Simulation summary

We ran rev-vdW-DF2 on r2SCAN+rVV10 geometries on the reaction Sn-O + NH3 → Sn-NH2 + H-O of one molecule with one Sn-O bond in amorphous SnO2 (at one 2.05 Å bond picked for a low transition state, with the attacked Sn bonded to 5 O, and the leaving O to 3 Sn at angles of 106° and 126° to the bond) (remark: barely checked against measurements; a learned potential made the glass; other bonds change too; probably about 0.2 eV too low, to judge by coupled cluster on molecules; the search is unsure in glasses with a metal; includes the molecule's move from another atom, where it may react more easily; the attacked bond doesn't fully break) and found that its ETS − E(lowest state of the molecule beside the bond) is 0.44 eV.